Simulation summary

Calculations on intermetallic Ba2PtCu [P2_1/m] with OFR2 yield an E_f of -0.4 eV atom⁻¹.
With GGA-PBEsol, we obtain for Hf2CAs [P63/mmc] an E_f of -1.0 eV atom⁻¹.